K2MgPa2Se6 (C2/m) by r2SCAN+rVV10 → magnitude of the Pa spin magnetic moment with spin-orbit coupling 0.89 Bohr magnetons
GeLi (No. 141) by r²SCAN → mean atoms-in-molecules (AIM) charge on Li 0.86 e, mean atoms-in-molecules (AIM) charge on Ge -0.86 e